Computed values

Q: What does harmonic transition-state theory on RPBE//rev-vdW-DF2 give for the reaction chain-C6* → CCCCC* + C* on Rh(211) (chain-C6: a chain of bare carbon atoms)?
A: The log10 of the forward rate constant in s⁻¹ (200 °C) is 1.5, the log10 of the forward rate constant in s⁻¹ (300 °C) is 3.5, the log10 of the forward rate constant in s⁻¹ (400 °C) is 5.0 and the log10 of the backward rate constant in s⁻¹ (300 °C, per site at unit coverages) is 1.3.

Q: What does r²SCAN+rVV10 give for a 5-layer stack of BN in Ab Bc Cb Bc Ca stacking (stacking order: bottom → top, anions: uppercase) (remark: not checked against measurements)?
A: The interlayer binding energy (per interface) is 21.44 meV/Å², the electrostatic potential step (vacuum above minus below) is 240.7 mV and the out-of-plane 2D polarization (positive upward) is 2.131 pC/m.

Q: What does transition-state theory on r²SCAN+rVV10 with rev-vdW-DF2's prefactor give for a single F adatom on bare tetragonal W2N(001), of the β-Mo2N type (remark: this method missed its lab check on barriers; the slab's magnetism may be an artefact; the surface is metastable, as it has a lower form)?
A: The rate per path of hopping in the easiest direction (25 °C) is 130 s⁻¹, the rate per path of hopping in the easiest direction (100 °C) is 16000 s⁻¹, the rate per path of hopping in the easiest direction (250 °C) is 4.2e+06 s⁻¹ and the rate per path of hopping in the easiest direction (400 °C) is 9.2e+07 s⁻¹.

Q: What does HSE06 ΔSCF give for a Ge atom (bonded to 1 O at 1.77 Å and 3 Ge at 2.42 to 2.46 Å; 1.6 Å into the Ge from the interface) in a stack of model 2 of the GeO2/Ge(001) interface (remark: atoms' shifts narrowly missed their lab check; one small model of the interface)?
A: The core-level Ge 2p binding-energy shift (relative to the mean line inside the Ge) is 0.58 eV.

Task: estimate the optB88-vdW//rev-vdW-DF2 result for the reaction Ru(EtCp)(dmpd)(g) + 4 CH3CH(CH3)OH(g) → Ru(s) + 4 CH3C(CH3)O(g) + 7 C2H4(g) (dmpd: 2,4-dimethylpentadienyl) (remark: this method missed its lab check, putting depositions too far uphill).
Answer: electronic reaction energy 4.89 eV, reaction free energy with each gas at 1 bar (200 °C) -0.96 eV, reaction free energy with each gas at 1 bar (300 °C) -2.03 eV and reaction free energy with each gas at 1 bar (400 °C) -3.09 eV

Q: What does r²SCAN+rVV10 on rev-vdW-DF2 geometries give for an ordered monolayer of the phosphonic acid C4H11O3P (R-PO(OH)2 → RPO3H* + ½ H2, R = butyl) on clean Mo(110) (4.09 molecules/nm², 2 per cell) (remark: this kind of calculation missed its lab check; such changes were mostly too negative)?
A: The change in work function on coating is -2.70 eV.

Task: estimate the HSE06 on r²SCAN geometries result for an isolated Zn atom dissolved in borosilicate glass (B/Si = 4/15) (charge +2, Fermi level at the gap centre, ⟨lowest-energy site⟩ averaged over the simulation cells) (remark: not checked against measurements; the glass is a bond-switching model).
Answer: solution energy (against a free Zn atom) 1.43 eV

Q: What does ωB97M-V/SMD//B3LYP-D4 give for the aqueous cleavage of the Ga-O bond of Ga(OH)2(H2O)-OSn(OH)3 (a cluster model of an oxide of In, Ga, Zn or Sn, such as IGZO or ITO) by HF with H3O⁺ (pathway with the new ligand coordinating to the metal first, 3 additional explicit waters, preformed etchant complex at 1 mol/L) (remark: this method missed its lab check; includes the metal's uptake of water; the metal may hold too few waters; forms with a further bridge, which can be much lower, were left out)?
A: The Gibbs energy of the reactant complex relative to the separated reactants (25 °C) is -51.4 kJ/mol, the Gibbs energy of the first transition state relative to the separated reactants (Ga-F forms and H transfer, 25 °C) is -37.0 kJ/mol, the Gibbs energy of the intermediate relative to the separated reactants (with the bond whole and a new group other than water on the metal, 25 °C) is -88.0 kJ/mol, the Gibbs energy of the second transition state relative to the separated reactants (Ga-O breaks, 25 °C) is -60.9 kJ/mol and the Gibbs energy of the product complex relative to the separated reactants (25 °C) is -71.8 kJ/mol.

Q: What does HSE06 ΔSCF on r²SCAN geometries give for an In atom (neighbours O at 2.05, 2.09, 2.14, 2.18 and 2.32 Å; nearest metal Zn at 2.99 Å; 2.54 Å from the defect) at an O vacancy (charge +2; the missing O was bonded to 3 In and 1 Zn; nearest metals Zn at 2.1 Å, In at 2.2 Å, In at 2.5 Å, In at 2.7 Å and Zn at 3.4 Å) in amorphous In-Zn-O with In:Zn = 1:1 (remark: not checked against measurements; a learned potential made the glass; without the cell's charged background, about 0.2 eV higher per unit of positive charge)?
A: The core-level In 3d binding-energy shift (relative to its element's mean in the defect-free film) is 0.39 eV.

Q: What does optB88-vdW//rev-vdW-DF2 give for the (102) face of Rh2Si (Pnma, no. 62) (outer planes as cut: Si/Rh/Rh/Rh at depths of 0.0/0.2/0.7/1.1 Å, axes: 5.5 × 3.9 × 7.4 Å) (remark: not checked against measurements)?
A: The work function is 5.10 eV.

Task: estimate the RPBE on r²SCAN+rVV10 geometries result for a shorted capacitor of polar (Pca21) Hf0.5Zr0.5O2 (001) between Pd(111) electrodes (8 cation planes thick, ordered alloy, fcc Pd strained to fit the film, abrupt single-domain model, polarization counted from cubic fluorite) (remark: not checked against measurements; the electrode is strained by up to 5.4%).
Answer: out-of-plane electric field in the film (negative if it opposes the polarization) 1.7 MV/cm

Task: estimate the DFT (LDA) result for SrTiO3 perovskite ((111) film clamped to the lattice of SrIrO3, space group Cc, pseudocubic axes a ≤ b ≤ c) (remark: not checked against measurements; functionals disagree on how polar it is; omits the quantum motion that keeps real SrTiO3 non-polar).
Answer: mean polar displacement of Ti along a 0.027 Å, mean polar displacement of Ti along b 0.032 Å and mean polar displacement of Ti along c 0.032 Å

Q: What does HSE06 ΔSCF on r²SCAN+rVV10 geometries give for a Cl atom (bonded to Si; Cl-Si 2.08 Å) of intact adsorbed SiH2Cl2 on Si(100)-(2×1) with every dimer capped by one NH2 and one H, the NH2 groups aligned on one side of the row (surface concentration Γ = 0.85 nm⁻²) (remark: not checked against measurements; at best metastable, as a reacted form is lower)?
A: The core-level Cl 2p3/2 binding-energy shift (relative to Cl bonded to Si in gaseous SiH2Cl2) is -2.64 eV.

Task: estimate the ωB97M-V/SMD//B3LYP-D4 result for the aqueous cleavage of the Si-O bond of Si(CH2Cl)(OH)2-OSiH3 (a cluster model of a low-k film or a silane's monolayer) by F⁻ (with 3 extra explicit water molecules and 1 M etchant, via an associative route) (remark: this method missed its lab check).
Answer: gas-phase electronic part of the Gibbs energy barrier at 25 °C -115.9 kJ/mol, continuum solvation part of the Gibbs energy barrier at 25 °C 97.0 kJ/mol, zero-point part of the Gibbs energy barrier at 25 °C 17.0 kJ/mol, thermal enthalpy part of the Gibbs energy barrier at 25 °C -6.6 kJ/mol and entropic (-TΔS) part of the Gibbs energy barrier at 25 °C 70.4 kJ/mol

Task: estimate the r²SCAN on HSE06 geometries result for a pair made of an interstitial hydrogen atom and fluorine on the oxygen site in HfZrO4 (Pc, no. 7) (polar orthorhombic phase, Hf and Zr in alternate (001) planes, charge -1, spin 1/2, on the O site with 1 Hf and 2 Zr at a mean 2.11 Å, about C1 symmetry, nucleus: O with 2 Hf at 2.11 to 2.22 Å and 2 Zr at 2.15 to 2.27 Å, 2.15 Å from the atom with the most spin) (remark: this charge is never the stable one).
Answer: quadrupole coupling eQVzz/h of ¹⁷O -1.40 MHz and net spin on the atom (in its Voronoi cell) 0.041 electrons

Q: What does transition-state theory on r²SCAN+rVV10 give for Mo(CO)6 adsorbed on a full inhibitor layer of 1,2,4-triazole (bound by triazole + NH2* → C2H2N3* + NH3; 3.4 per nm²) on NH2/NH-terminated amorphous Si3N4 (4.3 NH2/nm², 4.3 NH/nm²) (1.16 nm² surface unit cell) (remark: not checked against measurements; one patch of a glass that a learned potential made; the slab has a lower form; with estimated vibrations)?
A: The Arrhenius activation energy of molecular desorption (250 °C) is 0.55 eV, the log10 of the prefactor of molecular desorption in s⁻¹ (250 °C) is 16.4, the log10 of the rate constant of molecular desorption in s⁻¹ (150 °C) is 9.9, the log10 of the rate constant of molecular desorption in s⁻¹ (250 °C) is 11.1 and the log10 of the rate constant of molecular desorption in s⁻¹ (350 °C) is 12.0.

Q: What does ωB97X-D3(BJ) give for gaseous Nb(vinyl)Cl4⁻ (doublet, anion of: tetrachloro(vinyl)niobium)?
A: The largest Cl-Nb-Cl angle is 178 degrees.

Task: estimate the r²SCAN+rVV10 on rev-vdW-DF2 geometries result for an ordered monolayer of the thiol C6H6S (R-SH → RS* + H*, R = phenyl, H* on a surface anion) on (001) face of bare monoclinic HfO2 (remark: this kind of calculation missed its lab check; at one density or more, includes a rearrangement of the surface).
Answer: packing density with the lowest energy per molecule (out of 2.53 and 3.79) 2.53 molecules/nm²

Q: What does PBEsol ΔSCF on r²SCAN+rVV10 geometries give for an N atom (bonded to 2 C and Ta; N-C 1.45 to 1.46 Å, N-Ta 1.98 Å) of intact adsorbed Ta(NMe2)5 on adsorbate-free (111) surface of CoSi2 with Si/Co/Si as its top three atomic layers (surface concentration Γ = 0.91 nm⁻²) (remark: not checked against measurements; at best metastable, as a reacted form is lower; the hole is probably overscreened in this small cell; a charge-transfer final state, so the main line may lie higher)?
A: The core-level N 1s binding-energy shift (relative to N bonded to 2 C and Ta in gaseous Ta(NMe2)5, 1.45, 1.45 and 1.98 Å from its heavy neighbours, after adding the adsorbate-free surface's work function) is 1.03 eV.

Task: estimate the rev-vdW-DF2 result for the band of the O-H stretch of OH bonded to Si (2 modes per cell) at the reacting site before the step Hf-O-H* + ZrCl4 → Hf-O-ZrCl3* + HCl (earlier: HfCl4 binds at O-H and loses Cl as HCl, then H2O replaces the grafted group's Cl with OH, releasing HCl (three times)) on α-cristobalite SiO2(101) slab bearing 4.9 single silanols (≡Si-OH) per square nanometer of surface (1.6 nm² supercell).
Answer: mean length of the stretching bonds 0.975 Å

Task: estimate the DFT (LDA) result for an anatase cell of 8 TiO2 units with 2 Al and 1 Mo occupying Ti positions (stress-free Cm phase, most stable arrangement tested, ideal anatase frame with a ≤ b) (remark: not checked against measurements).
Answer: lattice constant a 3.711 Å, lattice constant b 3.723 Å, lattice constant c 9.399 Å, volume per formula unit 32.46 Å³ and largest deviation of a cell angle from 90° 0.1 degrees

Q: What does DD-PBE0 on r²SCAN+rVV10 geometries give for Zr-doped SrTiO3 perovskite (1 Zr replacing Ti per 4 f.u.) ((111) film, +2% epitaxial strain, P1 structure) (remark: not checked against measurements; for one orientation of the dopants)?
A: The theoretical band gap is 4.16 eV.

Q: What does HSE06 + transition-state theory with a kT/h prefactor give for oxygen vacancy (V_O) close to the interface between amorphous HfO2 and amorphous In2O3 (6.5 Å into the amorphous In2O3 from interface 2, total charge +1, reaction: H in the O vacancy → the vacancy + H on a nearby anion) (remark: one path at one site in one model; not checked against measurements)?
A: The log10 of the zero-point-corrected forward rate per second (at 125 °C) is -3.1, the log10 of the zero-point-corrected forward rate per second (at 400 °C) is 3.6, the log10 of the zero-point-corrected reverse rate per second (at 125 °C) is -11.9 and the log10 of the zero-point-corrected reverse rate per second (at 400 °C) is -1.6.

Task: estimate the scalar-relativistic Hartree-Fock result for a neutral Li atom interacting with a neutral Ar atom in vacuum (lowest-energy electronic solution found, head-on encounter, energy as ECM) (remark: not checked against measurements).
Answer: distance of closest approach (at 1 eV) 1.872 Å, distance of closest approach (at 3 eV) 1.567 Å, distance of closest approach (at 10 eV) 1.260 Å, distance of closest approach (at 30 eV) 0.969 Å, distance of closest approach (at 100 eV) 0.627 Å and distance of closest approach (at 300 eV) 0.4138 Å